DFT results

- La₂Ir₄GaSb₃ (lanthanum iridium gallium antimonide) [#115]: DFT (r2SCAN) shortest Ir–Sb distance 2.57 angstrom, shortest Ir–Ga distance 2.59 angstrom, shortest La–Ir distance 3.35 angstrom
- Rb₂S₃ (rubidium trisulfide) [#36]: r2SCAN+rVV10 distance between nearest sulfur atoms 2.09 angstrom, shortest Rb–S distance 3.23 angstrom
- CoRhCuGe (cobalt rhodium copper germanide) [#216]: DFT (r2SCAN) shortest Co–Cu distance 2.53 angstrom, shortest Co–Ge distance 2.53 angstrom, shortest Rh–Cu distance 2.53 angstrom
- Zr₆Si₂B [#189]: DFT (r2SCAN) shortest Zr–B distance 2.53 angstrom, shortest Zr–Si distance 2.85 angstrom